RPBE//r2SCAN+rVV10 gives the etch step (*Si)SiBr3 + Br(g) → *Si• + SiBr4(g) (Br• breaking the last Si-Si back bond; once the site has reacted with 2 HBr) on Si(100)-(2×1) surface with every surface dimer terminated by one H per atom (1.18 nm² cell) (remark: r2SCAN+rVV10 missed its lab check on barriers; a barrierless path may exist; semilocal DFT tends to lower or remove radicals' barriers; the path was followed in a higher electronic state) a ΔE‡ relative to the adsorbed state of 0.73 eV and a transition-state energy relative to the adsorbed products of 2.77 eV. RPBE//r2SCAN+rVV10 gives the reaction Ga(C2H5)3(g) → Ga(C2H5)2* + C2H5* (dissociative adsorption; Ga(C2H5)2 goes to the N atom and C2H5 to the In atom) at two bonded surface atoms (bare In and bare N) on clean InN(10-10) (1.61 nm² cell) (remark: r2SCAN+rVV10 missed its lab check on barriers) a transition-state energy relative to the adsorbed state of 0.04 eV, a ΔE‡ measured from the infinitely separated reactants of -0.25 eV and a reverse activation barrier Ea(rev) of 0.88 eV. rev-vdW-DF2//r2SCAN+rVV10 predicts that the reaction O-BF2* + H2O → O-BF(OH)* + HF (co-reactant's ligand exchange; following O-H* + BF3 → O-BF2* + HF; the grafted B is bonded to one O of the surface) on α-cristobalite SiO2(101) at a hydroxyl coverage of 4.9 nm⁻² (one OH per silanol Si) (1.63 nm² cell) (remark: r2SCAN+rVV10 missed its lab check on barriers) has a transition-state energy above the adsorbed reactants of 0.72 eV, an energy of the activated complex with the isolated reactants taken as zero of -0.14 eV, a reverse energy barrier from the product state before desorption of 0.28 eV and an overall ΔE‡ including the desorption step (greatest rise from any state to any that follows it) of 0.91 eV. RPBE//r2SCAN+rVV10 gives the reaction N-SiH3* + N2H4 → N-SiH2(NHNH2)* + H2 (co-reactant's ligand exchange; following N-H* + SiH3(NiPr2) → N-SiH3* + HNiPr2; the grafted Si is bonded to one NH of the surface) on β-Si3N4(0001) slab with 6.0 NH2 and 6.0 NH surface sites per nm² (1.50 nm² cell) (remark: r2SCAN+rVV10 missed its lab check on barriers; a higher saddle may lie on the way; the saddle covers only a later part of the step) a transition-state energy above the adsorbed reactants of 1.49 eV and an energy of the activated complex with the isolated reactants taken as zero of 1.44 eV.